Simulation summary

| Compound | System | Functional | Remark | ΔE vs. Pca2_1 [meV per formula unit] |
|---|---|---|---|---|
| antipolar orthorhombic (Pbca) Hf0.5Zr0.5O2 doped with 18.8 cat.% Y, charge-compensated by oxygen vacancies on 4.69% of the O sites | stress-free, one quasi-random Hf13Zr13Y6O61 cell | GGA-PBEsol | not checked against measurements; the polar phase is strongly distorted; a more distorted form of the stress-free polar phase is lower; the antipolar phase is strongly distorted; a more distorted form of the stress-free antipolar phase is lower | -21.1 |
| Ga,Ta co-doped antipolar orthorhombic Pbca Hf0.5Zr0.5O2 with 3.12% Ga and 3.12% Ta on the cation sites | stress-free, one quasi-random Hf15Zr15GaTaO64 cell | r2SCAN meta-GGA | not checked against measurements | -7.3 |
| tetragonal HfO2 (P42/nmc) | stress-free | DFT-LDA | the same calculation in r2SCAN+rVV10 missed its lab check | 68.3 |
| antipolar Pbca-Hf0.5Zr0.5O2 with 6.25% of the host cations replaced by tin | stress-free, one quasi-random Hf15Zr15Sn2O64 cell | r2SCAN+rVV10 | not checked against measurements | -15.4 |
| tetragonal polymorph of HfO2 (P42/nmc) with 3.12% of its cation sites taken by Lu and 3.12% by Ta | stress-free, one quasi-random Hf30LuTaO64 cell | r2SCAN+rVV10 | this method missed its lab check | 75.4 |
| monoclinic (P21/c) ZrO2 with In on 6.25% of the cation sites and Nb on 6.25% of the cation sites | stress-free, one quasi-random Zr28In2Nb2O64 cell | HSE06 on r2SCAN+rVV10 geometries | not checked against measurements | -53.9 |
| t-phase ZrO2 (P42/nmc) doped with 12.5% La (cation-site basis) and 6.25% F (anion-site basis) | stress-free, one quasi-random Zr28La4O60F4 cell | r2SCAN+rVV10 | this method missed its lab check; the tetragonal cell is distorted, and is tetragonal only on average | 7.6 |
| tetragonal polymorph of ZrO2 (P42/nmc) with 3.12% of its cation sites taken by La and 3.12% by Nb | stress-free, one quasi-random Zr30LaNbO64 cell | DFT-LDA | the same calculation in r2SCAN+rVV10 missed its lab check | 4.6 |
| antipolar orthorhombic (Pbca) HfO2 doped with 12.5 cat.% Al, charge-compensated by oxygen vacancies on 3.12% of the O sites | stress-free, one quasi-random Hf28Al4O62 cell | r2SCAN meta-GGA | not checked against measurements; a more distorted form of the stress-free polar phase is lower | 7.2 |
| Al,Ta co-doped antipolar orthorhombic Pbca ZrO2 with 12.5% Al and 12.5% Ta on the cation sites | stress-free, one quasi-random Zr24Al4Ta4O64 cell | HSE06 on r2SCAN+rVV10 geometries | not checked against measurements | 42.7 |
| monoclinic (P21/c) HfO2 where V occupies 6.25% of the cation sites and N occupies 3.12% of the anion sites | stress-free, one quasi-random Hf30V2O62N2 cell | r2SCAN+rVV10 | not checked against measurements | -49.0 |
| P21/c-phase Hf0.5Zr0.5O2 with 6.25% of cation sites Gd, 6.25% of cation sites Ga and 3.12% of O sites vacant to compensate charge | stress-free, one quasi-random Hf14Zr14Gd2Ga2O62 cell | r2SCAN+rVV10 | not checked against measurements | -21.2 |
| monoclinic (P21/c) Hf0.5Zr0.5O2 with Dy on 18.8% of the cation sites and compensating vacancies on 4.69% of the O sites | stress-free, one quasi-random Hf13Zr13Dy6O61 cell | GGA-PBEsol | not checked against measurements; the polar phase is strongly distorted; a more distorted form of the stress-free polar phase is lower | -21.5 |
| tetragonal (P42/nmc) HfO2 with Y on 12.5% of the cation sites, Ce on 6.25% of the cation sites and compensating vacancies on 3.12% of the O sites | stress-free, one quasi-random Hf26Y4Ce2O62 cell | GGA-PBEsol | the same calculation in r2SCAN+rVV10 missed its lab check; the polar phase is strongly distorted; the tetragonal cell is distorted, and is tetragonal only on average | 0.4 |
| antipolar Pbca-HfO2 with 6.25% of the host cations replaced by cerium | stress-free, one quasi-random Hf30Ce2O64 cell | r2SCAN meta-GGA | not checked against measurements | -11.1 |
| 12.5 cat.% La + 6.25 cat.% Ti co-doped tetragonal HfO2 (P42/nmc) with compensating O vacancies on 3.12% of O sites | stress-free, one quasi-random Hf26La4Ti2O62 cell | DFT-LDA | the same calculation in r2SCAN+rVV10 missed its lab check; the polar phase is strongly distorted; the tetragonal cell is distorted, and is tetragonal only on average | -35.3 |
| 12.5 cat.% Y + 6.25 cat.% Ti co-doped tetragonal ZrO2 (P42/nmc) with compensating O vacancies on 3.12% of O sites | stress-free, one quasi-random Zr26Y4Ti2O62 cell | GGA-PBEsol | the same calculation in r2SCAN+rVV10 missed its lab check; the polar phase is strongly distorted | -27.4 |
| antipolar orthorhombic (Pbca) ZrO2 with Ge on 12.5% of the cation sites, with the dopants filling adjacent cation planes in turn, normal to the polar phase's a axis | stress-free, Zr28Ge4O64 cell | r2SCAN+rVV10 | not checked against measurements | 31.3 |
| Al,Ta co-doped antipolar orthorhombic Pbca HfO2 with 3.12% Al and 3.12% Ta on the cation sites | stress-free, one quasi-random Hf30AlTaO64 cell | DFT-LDA | not checked against measurements | -15.1 |
| Pb-doped m-Hf0.5Zr0.5O2 (P21/c), 9.38 cat% Pb, with 4.69% compensating O vacancies | stress-free, one quasi-random Zr15Hf14Pb3O61 cell | DFT-LDA | not checked against measurements | -2.2 |
| tetragonal (P42/nmc) Hf0.5Zr0.5O2 with Y on 6.25% of the cation sites, Sc on 6.25% of the cation sites and compensating vacancies on 3.12% of the O sites | stress-free, one quasi-random Hf14Zr14Y2Sc2O62 cell | HSE06 on r2SCAN+rVV10 geometries | the same calculation in r2SCAN+rVV10 missed its lab check; the polar phase is strongly distorted | 0.8 |
| monoclinic (P21/c) HfO2 with In on 18.8% of the cation sites and compensating vacancies on 4.69% of the O sites | stress-free, one quasi-random Hf26In6O61 cell | r2SCAN+rVV10 | not checked against measurements | -35.7 |
| Pb-doped m-HfO2 (P21/c), 9.38 cat% Pb, with 4.69% compensating O vacancies | stress-free, one quasi-random Hf29Pb3O61 cell | HSE06 on r2SCAN+rVV10 geometries | not checked against measurements | -21.0 |
| antipolar orthorhombic (Pbca) ZrO2 with Yb on 18.8% of the cation sites and compensating vacancies on 4.69% of the O sites | stress-free, one quasi-random Zr26Yb6O61 cell | r2SCAN+rVV10 | not checked against measurements; the polar phase is strongly distorted; a more distorted form of the stress-free antipolar phase is lower | 1.0 |
| Sr-doped m-ZrO2 (P21/c), 3.12 cat% Sr, with 1.56% compensating O vacancies | stress-free, one quasi-random Zr31SrO63 cell | r2SCAN+rVV10 | not checked against measurements | -22.3 |
| Lu,Ta co-doped antipolar orthorhombic Pbca HfO2 with 6.25% Lu and 6.25% Ta on the cation sites | stress-free, one quasi-random Hf28Lu2Ta2O64 cell | r2SCAN+rVV10 | not checked against measurements | -19.4 |
| antipolar orthorhombic (Pbca) HfO2 with Be on 3.12% of the cation sites and compensating vacancies on 1.56% of the O sites | stress-free, one quasi-random Hf31BeO63 cell | DFT-LDA | not checked against measurements | -13.1 |
| charge-compensated Sc-doped tetragonal ZrO2 (P42/nmc) with Sc on 12.5% of cation sites and vacancies on 3.12% of O sites | stress-free, one quasi-random Zr28Sc4O62 cell | DFT-LDA | the same calculation in r2SCAN+rVV10 missed its lab check; the polar phase is strongly distorted | -29.6 |
| monoclinic (P21/c) HfO2 with Zr on 75% of the cation sites, with the dopants filling adjacent cation planes in turn, normal to the polar phase's c axis | stress-free, Zr24Hf8O64 cell | r2SCAN meta-GGA | not checked against measurements | -52.9 |
| ZrO2 in the antipolar Pbca phase with Ta substituting on 12.5% of cation sites and cation vacancies on 3.12% of cation sites compensating the charge | stress-free, one quasi-random Zr27Ta4O64 cell | DFT-LDA | not checked against measurements | -12.1 |
| (Y, Nb) co-doped monoclinic HfO2 (P21/c) with 3.12% Y and 3.12% Nb on the cation sites | stress-free, one quasi-random Hf30YNbO64 cell | DFT-LDA | not checked against measurements | -46.2 |
| antipolar orthorhombic (Pbca) HfO2 with La on 12.5% of the cation sites and Ta on 12.5% of the cation sites | stress-free, one quasi-random Hf24La4Ta4O64 cell | r2SCAN+rVV10 | not checked against measurements; the polar phase is strongly distorted | -9.5 |